Simulation summary

Compound, Symmetry, Case, Functional, Result
chalcopyrite ZnSnP₂, -, "neutral vacancy on the P sublattice, at the P-rich extreme", DFT-r2SCAN, formation energy 1.92 eV
Rb₂Nb₆VCl₁₈, #148, "(11-20) surface, terminated by a half layer of Cl, with 2 Cl, Cl, Nb, a half layer of Cl and NbCl beneath, from the bulk band edges", DFT-HSE06, electron affinity 4.02 eV
BaMg₂Si₂O₇, #15, "(11-2) surface, terminated by Ba (out of BaO), with Ba, O (out of BaO) and 4 O beneath", DFT-r2SCAN, calculated gap at face 4.11 eV
Sc₂Mn₃Ru, #12, "(110) surface, terminated by a half layer of Mn, with Sc beneath", DFT-r2SCAN, work function 3.16 eV